{"compound": "Nb3Rh in contact with Si(111)", "method": "r²SCAN", "interfacial energy γ [J/m^2]": -0.34}
{"compound": "Nb2O5(110) (B-type pentoxide type)/Ru(0001) interface", "method": "r2SCAN+rVV10", "interfacial distance [angstrom]": 2.09}
{"compound": "R32 Ga7Te10(01-12) on Pnma LaYO3(100)", "method": "r2SCAN+rVV10 with HSE06 band edges", "VBO (Ga7Te10 relative to LaYO3) [eV]": 2.31, "CBO (Ga7Te10 relative to LaYO3) [eV]": -2.56}
{"compound": "TiSi2(111) [Fddd] on Zr3GeO8(103)", "method": "r2SCAN+rVV10", "minimum atom–atom distance between film and substrate [angstrom]": 1.69, "interface dipole (ID) [eV]": 0.14}
{"compound": "P-31m Ta2N(10-10) on Pnma SrCaGe(001)", "method": "r2SCAN+rVV10 with HSE06 band edges", "remark": "this method failed a lab check: a barrier's change between two metals on one substrate", "n-type Schottky barrier [eV]": 0.66, "p-type Schottky barrier [eV]": 0.20}
{"compound": "Fe(110) contact to 1L GaTe", "method": "r2SCAN+rVV10 with HSE06 band edges", "remark": "this method failed a lab check: a barrier's change between two contacts, against spectra", "n-type Schottky barrier [eV]": 0.636, "p-type Schottky barrier [eV]": 1.486}
{"compound": "R-3m CsICl2(0001) on P63/mmc MoSe2(0001)", "method": "r2SCAN+rVV10", "work of separation [J/m^2]": 0.17, "minimum atom–atom distance between film and substrate [angstrom]": 3.27, "interface dipole (ID) [eV]": 0.13}
{"compound": "Mo3Si in contact with Si(111), with Hf segregated at the interface", "method": "r2SCAN with HSE06 band edges", "remark": "this method failed its lab check", "n-type Schottky barrier [eV]": 0.07, "p-type Schottky barrier [eV]": 1.05}
{"compound": "AlGaN (Al content 37.5%)–InGaN (In content 12.5%) heterointerface, strained to GaN (0001)", "method": "HSE06+SOC", "CBO (In0.125Ga0.875N relative to Al0.375Ga0.625N) [eV]": -0.771, "calculated energy gap of Al0.375Ga0.625N [eV]": 3.881, "calculated energy gap of In0.125Ga0.875N [eV]": 2.746}
{"compound": "F-43m ZnTe(110) on Cmc21 K2Se3(100)", "method": "r2SCAN+rVV10 with HSE06 band edges", "VBO (ZnTe relative to K2Se3) [eV]": 1.00, "CBO (ZnTe relative to K2Se3) [eV]": 1.55}
{"compound": "Al(110) on Ag2O(110)", "method": "r2SCAN+rVV10", "remark": "this method failed a lab check: work of separation", "work of separation [J/m^2]": 5.33}
{"compound": "TiSe2 contact to 1L ZrSe2", "method": "r2SCAN+rVV10", "unrelaxed W_sep [J/m^2]": 0.253, "interlayer distance [angstrom]": 3.366, "contact work function [eV]": 5.506, "ΔE_vac on adding the sheet [eV]": -0.013}
{"compound": "Th(111) on Gd2O3(110)", "method": "r2SCAN+rVV10", "minimum atom–atom distance between film and substrate [angstrom]": 2.26, "interface dipole (ID) [eV]": 2.72}
{"compound": "AlGaN2(010) [wurtzite (10-10)] on LaNbO4(110)", "method": "r2SCAN+rVV10", "work of separation [J/m^2]": 1.24, "minimum atom–atom distance between film and substrate [angstrom]": 1.91, "interface dipole (ID) [eV]": 1.92}
{"compound": "In(101) on top of BaZnO2(10-10)", "method": "r2SCAN+rVV10 with HSE06 band edges", "remark": "this method failed a lab check: a barrier's change between two metals on one substrate", "n-type Schottky barrier [eV]": 1.21, "p-type Schottky barrier [eV]": 2.77}
{"compound": "VPt on c-BN(001)", "method": "r²SCAN", "interfacial energy γ [J/m^2]": 3.17}
{"compound": "Ca4As2O(001) on Fe3Al2Si3(001)", "method": "r2SCAN+rVV10", "work of separation [J/m^2]": 1.59, "minimum atom–atom distance between film and substrate [angstrom]": 2.48, "interface dipole (ID) [eV]": -1.01}
{"compound": "Cu3Au(111) on SiC(10−10) (4H structure)", "method": "r2SCAN+rVV10", "remark": "this method failed its lab check", "work of separation [J/m^2]": 2.53, "work of adhesion (lesser of the work of separation and twice the metal surface energy) [J/m^2]": 2.53, "contact angle [°]": 56}
{"compound": "AuPb3 in contact with ZnO(0001)", "method": "r2SCAN with HSE06 band edges", "remark": "this method failed its lab check", "n-type Schottky barrier [eV]": -0.43, "p-type Schottky barrier [eV]": 2.93}
{"compound": "Ca5Sb3 in contact with Si(110)", "method": "r2SCAN with HSE06 band edges", "remark": "this method failed its lab check", "n-type Schottky barrier [eV]": 0.36, "p-type Schottky barrier [eV]": 0.76}
{"compound": "AlGaAs2(100) [zincblende (110)] on AlInP2(112) [zincblende (110)], lattice match 3", "method": "r2SCAN+rVV10", "remark": "not checked against measurements", "VBO (AlGaAs2 relative to AlInP2) [eV]": 0.37, "CBO (AlGaAs2 relative to AlInP2) [eV]": -0.06}
{"compound": "RuB2(110) on SiGe(110)", "method": "r2SCAN+rVV10", "minimum atom–atom distance between film and substrate [angstrom]": 2.24, "interface dipole (ID) [eV]": 0.76}
{"compound": "Pd5B2(100) on BaPd(010)", "method": "r2SCAN+rVV10", "work of separation [J/m^2]": 2.03, "minimum atom–atom distance between film and substrate [angstrom]": 2.67, "contact potential difference Φ(Pd5B2) − Φ(BaPd) [eV]": 2.10}
{"compound": "ZnSnP2(110) on AlInAs2(112) [zincblende (110)], lattice match 4", "method": "r2SCAN+rVV10", "remark": "not checked against measurements", "VBO (ZnSnP2 relative to AlInAs2) [eV]": -0.11, "CBO (ZnSnP2 relative to AlInAs2) [eV]": 0.05}